{"compound": "Hf3InN", "space_group": "Cmcm", "method": "HSE12", "calculated band gap Eg [eV]": 0.00}
{"compound": "CuZnAlSe3", "space_group": "Cm", "method": "HSE", "electron band mass [m_e]": 0.15}
{"compound": "VSi4C5", "space_group": "P3m1", "method": "N12-SX", "magnetic moment per atom [μB per atom]": 0.09}
{"compound": "double perovskite Sr2AlTaO6", "space_group": "Fm-3m", "system": "at 2 GPa", "method": "DD-PBE0", "calculated band gap Eg [eV]": 5.77}
{"compound": "CdBe2S2Se", "space_group": "Imm2", "method": "PET-OMAD-S (machine-learned potential)", "cell volume per atom [Å³ per atom]": 17.9}
{"compound": "V2Co3", "space_group": "I4/mmm", "method": "MS-B86bl", "magnetic moment per atom [μB per atom]": 0.35}
{"compound": "SrTiF6", "space_group": "R-3m", "method": "HSE", "calculated direct band gap [eV]": 6.688}
{"compound": "K2GaCoO4", "space_group": "Pm", "method": "HSE", "E_f [eV atom⁻¹]": -1.54}
{"compound": "B-Nb2O5", "space_group": "C2/c", "method": "GGA-PBEsol", "min. optical phonon freq. at Γ (imag. as negative) [cm^-1]": 104.5}
{"compound": "CdTl2SiSe4", "space_group": "I-42m", "method": "SOGGA11", "remark": "doubtful: it relaxed to a cell whose proportions differ from the given one's by over 8%", "electron band mass [m_e]": 0.50}
{"compound": "Pb2CdSnTe4", "space_group": "R-3m", "method": "HSE", "calculated direct band gap [eV]": 0.945}
{"compound": "V2MoO8", "space_group": "Cmm2", "system": "-1% uniaxial strain along [001]", "method": "HSE", "remark": "doubtful: it relaxed to a cell whose proportions differ from the given one's by over 8%", "calculated direct band gap [eV]": 3.076, "E(ε) − E(0) [meV per atom]": 0.035, "tension-positive uniaxial stress [GPa]": -0.117}
{"compound": "MoIr2Cu", "space_group": "I4/mmm", "method": "DFT-LDA", "density of states within about 0.2 eV of the Fermi energy [states/eV per atom]": 0.526, "mean Fermi speed [10⁵ m/s]": 5.311}
{"compound": "InLa2Zn3Al4", "space_group": "P-4m2", "method": "DFT-LDA", "cell volume per atom [Å³ per atom]": 19.6}
{"compound": "Sr2LaNbO6", "space_group": "C2/m", "method": "GGA-PBEsol", "remark": "without LO-TO splitting", "highest phonon wavenumber at q = 0 (without LO–TO splitting) [cm^-1]": 748}
{"compound": "K2Na2Mg3ZnP4", "space_group": "Fmm2", "method": "mBEEF", "E_f [eV atom⁻¹]": -0.68}
{"compound": "InGa3SbAs3", "space_group": "Amm2", "system": "at 2 GPa", "method": "GGA-PBEsol", "remark": "doubtful: the gap is so narrow that the bands may be crossed or inverted", "calculated band gap Eg [eV]": 0.02}
{"compound": "LiHg2TlSeS3", "space_group": "Cm", "method": "PET-MAD-S 1.6 (machine-learned potential)", "cell volume per atom [Å³ per atom]": 25.8}
{"compound": "CV2", "space_group": "P-3m1", "system": "+3.6% shear strain between [0001] and [1-100]", "method": "r²SCAN", "remark": "without LO-TO splitting", "highest phonon wavenumber at q = 0 (without LO–TO splitting) [cm^-1]": 690}
{"compound": "GaAlAs2", "space_group": "P3m1", "system": "+1% biaxial strain in the (0001) plane", "method": "PET-MAD-S 1.6 (machine-learned potential)", "E(ε) − E(0) [meV per atom]": 2.223, "mean in-plane stress σ∥ (positive = tensile) [GPa]": 1.531}
{"compound": "VMoP2", "space_group": "Pmm2", "system": "1 + 1 superlattice", "method": "PET-MAD-S 1.6 (machine-learned potential)", "cell volume per atom [Å³ per atom]": 13.8}
{"compound": "NiAu2Si", "space_group": "I4/mmm", "method": "MACE-MPA-0 (machine-learned potential)", "min. optical phonon freq. at Γ (imag. as negative) [cm^-1]": -116.2}
{"compound": "BeZnSe2", "space_group": "I-42d", "method": "PET-OMAD-S (machine-learned potential)", "average lattice thermal conductivity at 300 K [W/(m K)]": 17.23, "lattice thermal conductivity κ⊥ (normal to c) at 300 K [W/(m K)]": 17.57, "κph ∥ c at 300 K [W/(m K)]": 16.54, "mean phonon thermal conductivity κph at 300 K, excluding phonon-isotope scattering [W/(m K)]": 18.63}
{"compound": "BaSeBr", "space_group": "Immm", "system": "-4.5% uniaxial strain along [010]", "method": "SevenNet-0 (machine-learned potential)", "cell volume per atom [Å³ per atom]": 36.9}
{"compound": "GeSi3", "space_group": "P-4m2", "method": "GFN1-xTB (tight binding)", "cell volume per atom [Å³ per atom]": 22.6}
{"compound": "Sn2Ge3S2Te3", "space_group": "Cm", "system": "-1% uniaxial strain along [100]", "method": "HSE", "unit-cell parameter a [Å]": 7.629, "unit cell dimension b [Å]": 4.150, "c lattice constant [Å]": 16.98, "density ρ [g/cm^3]": 5.607, "average nearest-neighbor distance [Å]": 2.678, "shortest center-to-vertex distance in the Ge coordination polyhedron [Å]": 2.448}
{"compound": "polar orthorhombic ZrO2", "system": "+1.2% shear strain between [001] and [010]", "method": "HSE", "calculated band gap Eg [eV]": 5.49, "experiment": "ZrO2 (phase not stated): band gap = 5.8 eV (gate oxide)"}
{"compound": "Rb2TlInBr4", "space_group": "P2/m", "system": "on the lattice of K2TlInBr4", "method": "r²SCAN", "average nearest-neighbor distance [Å]": 3.304, "mean Rb-site bond distance (CN = 6) [Å]": 3.354}
{"compound": "LaY2LuO6", "space_group": "P3m1", "system": "-1.5% biaxial strain in the (0001) plane, other dimensions held", "method": "GGA-PBEsol", "min. optical phonon freq. at Γ (imag. as negative) [cm^-1]": 71.91, "average electronic part of the relative permittivity": 4.686, "n∞ (orientational average)": 2.165, "signed birefringence (nε − nω)": -0.037}
{"compound": "Nb3B4", "space_group": "Immm", "system": "+1.5% shear strain between [010] and [001]", "method": "r2SCAN+SOC", "density of states within about 0.2 eV of the Fermi energy [states/eV per atom]": 0.285, "E(ε) − E(0) [meV per atom]": 1.760, "shear component of the stress tensor [GPa]": 3.593}
{"compound": "TiTa2CN2", "space_group": "P-3m1", "method": "PET-OMAD-S (machine-learned potential)", "cell volume per atom [Å³ per atom]": 10.3}
{"compound": "Hf3TiS8", "space_group": "R-3m", "method": "DFT-LDA", "bulk modulus [GPa]": 51}